Computed values

We ran BEEF-vdW on Al1 Ta5 (C2/m) (under 6 GPa pressure) and found that its theoretical electronic band gap is 0.00 eV.